[PBEsol on r²SCAN geometries] IrSi (Pnma), slip along [100] on the (010) plane, interplanar spacing at the slip plane 1.63 Å, lattice parameters b < a < c (remark: not checked against measurements): unstable stacking fault energy (relaxed only along the normal) = 1706 mJ/m²
[PBEsol on r²SCAN geometries] RhSi (P213), slip along [110] on the (001) plane, slip between atomic layers separated by 1.43 Å (remark: not checked against measurements): unstable stacking fault energy (relaxed only along the normal) = 2277 mJ/m²